First-principles data

Compound  Space group  Theory  Ni 3d electron count per atom (filled states)  Centroid of the occupied Ni 3d PDOS (EF = 0) [eV]  Al 3p electron count per atom (filled states)  Centroid of the occupied Al 3p PDOS (EF = 0) [eV]  Si 3p electron count per atom (filled states)  Centroid of the occupied Si 3p PDOS (EF = 0) [eV]
monoclinic nickel aluminum silicide (Ni3AlSi)  C2/m, No. 12  r²SCAN  8.9  -2.45  2.4  -4.70  3.0  -5.33